Calculated properties

crystal; system; theory; remark; ¹⁷O QCC (C_Q) [MHz]
underdense amorphous InGaZnO4 of density 4.75 g/cm³; "O atom (bonded to 3 In and 1 Ga; 3.56 Å from the defect) at interstitial H (charge +1; as a hydroxyl; nearest metals In at 2.8 Å, In at 2.8 Å, Ga at 2.8 Å, In at 2.9 Å and Ga at 2.9 Å)"; LAK on r2SCAN geometries; "such values missed their lab check; a learned potential made the glass"; -0.60